First-principles data

Within GGA-PBEsol, TiNb6In (Amm2) (at 6 GPa) is found to have a density of states within about 0.2 eV of the Fermi energy of 0.890 states/eV per atom.

SrAuO2 (P4/mmm) was studied in r²SCAN, where its density of states within about 0.2 eV of the Fermi energy equals 0.114 states/eV per atom, its shear modulus (VRH average) equals 47.82 GPa, its polycrystalline Young's modulus (Hill) equals 125.5 GPa, its elastic tensor component C11 equals 285.6 GPa, its elastic tensor component C12 equals 148.0 GPa and its elastic tensor component C13 equals 31.46 GPa.

TaRhCo4 (F-43m) was studied in HSE, where its density of states within about 0.2 eV of the Fermi energy equals 0.514 states/eV per atom, its spin polarization P close to the Fermi level equals -41.78 % and its maximum atom-resolved spin moment equals 2.083 μB.

CaLaPd2As2 (P-3m1) (at the lattice parameters of BaLaPd2As2) was studied in GGA-PBEsol, where its density of states within about 0.2 eV of the Fermi energy equals 0.249 states/eV per atom.

MgSiBi2 (P4/mmm) was studied in optB88-vdW, where its density of states within about 0.2 eV of the Fermi energy equals 0.527 states/eV per atom and its mean carrier speed at the Fermi energy equals 8.860 10⁵ m/s.

Within r²SCAN, Sc2InS (R3m) ([0001], [1-100] shear strain component = +1.12%) is found to have a density of states within about 0.2 eV of the Fermi energy of 0.513 states/eV per atom, a mean carrier speed at the Fermi energy of 3.800 10⁵ m/s, a strain-induced change in total energy of 0.441 meV atom⁻¹ and a shear stress σ_s of 0.603 GPa.

bcc chromium metal ([001], [110] shear strain component = +6.75%) was studied in optPBE-vdW, where its density of states within about 0.2 eV of the Fermi energy equals 0.745 states/eV per atom, its mean carrier speed at the Fermi energy equals 5.121 10⁵ m/s, its strain-induced change in total energy equals 15.88 meV atom⁻¹ and its shear stress σ_s equals 6.586 GPa.

Within r²SCAN, PdNi2Sn (P4/mmm) is found to have a density of states within about 0.2 eV of the Fermi energy of 0.592 states/eV per atom, a mean carrier speed at the Fermi energy of 1.722 10⁵ m/s, a shear modulus (VRH average) of 75.75 GPa, a polycrystalline Young's modulus (Hill) of 199.2 GPa, an elastic tensor component C11 of 259.8 GPa and an elastic tensor component C12 of 143.0 GPa.

Within r2SCAN+rVV10, LaScPtPdZn4 (Amm2) is found to have a density of states within about 0.2 eV of the Fermi energy of 0.553 states/eV per atom.

Within DFT-LDA, Y5LiIn4 (P4/mmm) (under uniaxial strain of +2.4% in the [100] direction) is found to have a density of states within about 0.2 eV of the Fermi energy of 0.809 states/eV per atom.

Within PBEsol+SOC, Mn6ZnGe (P-6m2) is found to have a density of states within about 0.2 eV of the Fermi energy of 1.133 states/eV per atom, a maximum atom-resolved spin moment of 3.133 μB and a maximum absolute local orbital moment of 0.008 μB.

Within r²SCAN, Nb5Mo3 (P4/mmm) (pressurized to 15 GPa) (remark: doubtful: the k-mesh, or the interpolation on it, may be too coarse) is found to have a density of states within about 0.2 eV of the Fermi energy of 0.701 states/eV per atom.

ZrV2N (Cmmm) was studied in MGGAC, where its density of states within about 0.2 eV of the Fermi energy equals 0.918 states/eV per atom and its mean carrier speed at the Fermi energy equals 2.158 10⁵ m/s.

Within DFT-LDA, Mn2B (I4/mcm) is found to have a density of states within about 0.2 eV of the Fermi energy of 0.781 states/eV per atom.

HfNi2Zn (P4/mmm) was studied in HSE, where its density of states within about 0.2 eV of the Fermi energy equals 0.436 states/eV per atom, its mean carrier speed at the Fermi energy equals 5.814 10⁵ m/s, its shear modulus (VRH average) equals 55.64 GPa, its polycrystalline Young's modulus (Hill) equals 148.1 GPa, its elastic tensor component C11 equals 205.8 GPa and its elastic tensor component C12 equals 113.9 GPa.

Within r2SCAN-L, LaP2 (lanthanum diphosphide) (Fm-3m) is found to have a density of states within about 0.2 eV of the Fermi energy of 1.134 states/eV per atom and a mean carrier speed at the Fermi energy of 4.904 10⁵ m/s.